DFT results

Mg-Zr-In compound MgZr9In2 (space group P4/mmm) | DFT (r2SCAN) | interband contribution to ε_2 at 0.5 eV 72 | interband contribution to ε_2 at 0.75 eV 68 | interband contribution to ε_2 at 1 eV 50 | interband contribution to ε_2 at 1.25 eV 40 | interband contribution to ε_2 at 1.5 eV 30 | interband contribution to ε_2 at 2 eV 19
potassium gold mercury oxide K6Au2HgO (space group C2/m) | DFT (r2SCAN) | interband contribution to ε_2 at 3 eV 5.1 | interband contribution to ε_2 at 5 eV 2.0
Ca-Cu-Ag-Al compound CaCuAg2Al2 (space group Cmmm) | DFT (r2SCAN) | interband contribution to ε_2 at 0.5 eV 55 | interband contribution to ε_2 at 0.75 eV 49 | interband contribution to ε_2 at 1 eV 42 | interband contribution to ε_2 at 1.25 eV 21 | interband contribution to ε_2 at 1.5 eV 13 | interband contribution to ε_2 at 2 eV 12
Zr-Cu-Zn compound Zr3CuZn2 (space group P4/mmm) | DFT (r2SCAN) | interband contribution to ε_2 at 3 eV 14 | interband contribution to ε_2 at 5 eV 7.7
molybdenum carbide Mo2C (space group Pbcn) | DFT (r2SCAN) | interband contribution to ε_2 at 0.5 eV 84 | interband contribution to ε_2 at 0.75 eV 66 | interband contribution to ε_2 at 1 eV 59 | interband contribution to ε_2 at 1.25 eV 42 | interband contribution to ε_2 at 1.5 eV 27 | interband contribution to ε_2 at 2 eV 25
Hf-Fe-Co compound Hf4FeCo3 (space group I4/mmm) | DFT (r2SCAN) | interband contribution to ε_2 at 0.5 eV 28 | interband contribution to ε_2 at 0.75 eV 14 | interband contribution to ε_2 at 1 eV 14 | interband contribution to ε_2 at 1.25 eV 14 | interband contribution to ε_2 at 1.5 eV 13 | interband contribution to ε_2 at 2 eV 15
Ca2MgAsN (space group P4/mmm) | DFT (r2SCAN) | interband contribution to ε_2 at 3 eV 6.3 | interband contribution to ε_2 at 5 eV 8.3
Sr-Mg-Ag compound SrMg3Ag2 (space group C2/m) | DFT (r2SCAN) | interband contribution to ε_2 at 3 eV 3.9 | interband contribution to ε_2 at 5 eV 1.8
barium platinum copper silicide Ba2Pt6CuSi (space group R-3m) | DFT (r2SCAN) | interband contribution to ε_2 at 0.5 eV 25 | interband contribution to ε_2 at 0.75 eV 30 | interband contribution to ε_2 at 1 eV 36 | interband contribution to ε_2 at 1.25 eV 35 | interband contribution to ε_2 at 1.5 eV 28 | interband contribution to ε_2 at 2 eV 19
Ca-La-Au compound CaLaAu2 (space group P21/m) | DFT (r2SCAN) | interband contribution to ε_2 at 0.5 eV 73 | interband contribution to ε_2 at 0.75 eV 48 | interband contribution to ε_2 at 1 eV 28 | interband contribution to ε_2 at 1.25 eV 22 | interband contribution to ε_2 at 1.5 eV 18 | interband contribution to ε_2 at 2 eV 10
SrAg8Ga4 (space group I4/mmm) | DFT (r2SCAN) | interband contribution to ε_2 at 0.5 eV 83 | interband contribution to ε_2 at 0.75 eV 45 | interband contribution to ε_2 at 1 eV 46 | interband contribution to ε_2 at 1.25 eV 36 | interband contribution to ε_2 at 1.5 eV 30 | interband contribution to ε_2 at 2 eV 19
SrNiCuAl5 (space group Imm2) | DFT (r2SCAN) | interband contribution to ε_2 at 3 eV 19 | interband contribution to ε_2 at 5 eV 5.5
Mg-Pd-Cu compound Mg2PdCu2 (space group R-3m) | DFT (r2SCAN) | interband contribution to ε_2 at 3 eV 6.4 | interband contribution to ε_2 at 5 eV 4.3
dysprosium nickel silicide Dy2Ni3Si5 (space group Ibam) | DFT (r2SCAN) | interband contribution to ε_2 at 3 eV 15 | interband contribution to ε_2 at 5 eV 11
In-Ga-Bi compound InGaBi (space group I4mm) | r2SCAN+rVV10 | interband contribution to ε_2 at 3 eV 9.5 | interband contribution to ε_2 at 5 eV 2.2
palladium telluride Pd5Te (space group C2/m) | DFT (r2SCAN) | interband contribution to ε_2 at 0.5 eV 58 | interband contribution to ε_2 at 0.75 eV 40 | interband contribution to ε_2 at 1 eV 39 | interband contribution to ε_2 at 1.25 eV 31 | interband contribution to ε_2 at 1.5 eV 26 | interband contribution to ε_2 at 2 eV 18
Li-Au-Cd compound Li6Au5Cd (space group Immm) | DFT (r2SCAN) | interband contribution to ε_2 at 0.5 eV 55 | interband contribution to ε_2 at 0.75 eV 26 | interband contribution to ε_2 at 1 eV 21 | interband contribution to ε_2 at 1.25 eV 23 | interband contribution to ε_2 at 1.5 eV 28 | interband contribution to ε_2 at 2 eV 16
Sr-Y-Fe compound SrY3Fe (space group Pm-3m) | DFT (r2SCAN) | interband contribution to ε_2 at 0.5 eV 36 | interband contribution to ε_2 at 0.75 eV 29 | interband contribution to ε_2 at 1 eV 23 | interband contribution to ε_2 at 1.25 eV 20 | interband contribution to ε_2 at 1.5 eV 25 | interband contribution to ε_2 at 2 eV 15
Ca-Pd-Zn compound Ca2PdZn3 (space group R-3m) | DFT (r2SCAN) | interband contribution to ε_2 at 0.5 eV 81 | interband contribution to ε_2 at 0.75 eV 51 | interband contribution to ε_2 at 1 eV 25 | interband contribution to ε_2 at 1.25 eV 16 | interband contribution to ε_2 at 1.5 eV 13 | interband contribution to ε_2 at 2 eV 9.9
calcium aluminum germanide Ca2Al3Ge (space group R-3m) | DFT (r2SCAN) | interband contribution to ε_2 at 0.5 eV 44 | interband contribution to ε_2 at 0.75 eV 45 | interband contribution to ε_2 at 1 eV 33 | interband contribution to ε_2 at 1.25 eV 37 | interband contribution to ε_2 at 1.5 eV 37 | interband contribution to ε_2 at 2 eV 19
actinium rhodium platinum bromide Ac4RhPtBr2 (space group P2/m) | r2SCAN+rVV10 | interband contribution to ε_2 at 0.5 eV 19 | interband contribution to ε_2 at 0.75 eV 20 | interband contribution to ε_2 at 1 eV 20 | interband contribution to ε_2 at 1.25 eV 14 | interband contribution to ε_2 at 1.5 eV 8.9 | interband contribution to ε_2 at 2 eV 8.5
Ti-W-Al compound Ti6WAl5 (space group Cmmm) | DFT (r2SCAN) | interband contribution to ε_2 at 0.5 eV 44 | interband contribution to ε_2 at 0.75 eV 45 | interband contribution to ε_2 at 1 eV 41 | interband contribution to ε_2 at 1.25 eV 34 | interband contribution to ε_2 at 1.5 eV 31 | interband contribution to ε_2 at 2 eV 24
lanthanum hafnium niobium nitride LaHfNbN3 (space group P21/m) | DFT (r2SCAN) | interband contribution to ε_2 at 0.5 eV 34 | interband contribution to ε_2 at 0.75 eV 18 | interband contribution to ε_2 at 1 eV 13 | interband contribution to ε_2 at 1.25 eV 9.7 | interband contribution to ε_2 at 1.5 eV 10 | interband contribution to ε_2 at 2 eV 9.8
Ba-Pd-In-Al compound BaPd2InAl (space group P4/nmm) | DFT (r2SCAN) | interband contribution to ε_2 at 3 eV 5.4 | interband contribution to ε_2 at 5 eV 4.7
iron carbide Fe2C (space group P-31m) | DFT (r2SCAN) | interband contribution to ε_2 at 3 eV 15 | interband contribution to ε_2 at 5 eV 9.2
Ba-Rh-Pd-Bi compound Ba2RhPd3Bi4 (space group P-4m2) | r2SCAN+rVV10 | interband contribution to ε_2 at 3 eV 8.2 | interband contribution to ε_2 at 5 eV 8.1
gold antimonide Au5Sb (space group C2/m) | DFT (r2SCAN) | interband contribution to ε_2 at 0.5 eV 57 | interband contribution to ε_2 at 0.75 eV 69 | interband contribution to ε_2 at 1 eV 53 | interband contribution to ε_2 at 1.25 eV 43 | interband contribution to ε_2 at 1.5 eV 29 | interband contribution to ε_2 at 2 eV 20
Ca-Mg-Pt compound CaMg2Pt (space group Cmcm) | DFT (r2SCAN) | interband contribution to ε_2 at 0.5 eV 70 | interband contribution to ε_2 at 0.75 eV 40 | interband contribution to ε_2 at 1 eV 25 | interband contribution to ε_2 at 1.25 eV 21 | interband contribution to ε_2 at 1.5 eV 16 | interband contribution to ε_2 at 2 eV 9.6
ordered Sr0.5Ca0.5IrN (space group P-4m2) | DFT (r2SCAN) | interband contribution to ε_2 at 3 eV 8.2 | interband contribution to ε_2 at 5 eV 3.6
Ca-Ag-In compound Ca3Ag2In (space group Cmmm) | DFT (r2SCAN) | interband contribution to ε_2 at 0.5 eV 119 | interband contribution to ε_2 at 0.75 eV 60 | interband contribution to ε_2 at 1 eV 21 | interband contribution to ε_2 at 1.25 eV 10 | interband contribution to ε_2 at 1.5 eV 8.6 | interband contribution to ε_2 at 2 eV 5.9
Ni-Cu-Au compound NiCu2Au (space group Pmmm) | DFT (r2SCAN) | interband contribution to ε_2 at 3 eV 9.0 | interband contribution to ε_2 at 5 eV 5.8
Sr-Ag-Sn compound Sr3Ag2Sn3 (space group Cmcm) | DFT (r2SCAN) | interband contribution to ε_2 at 3 eV 10 | interband contribution to ε_2 at 5 eV 5.4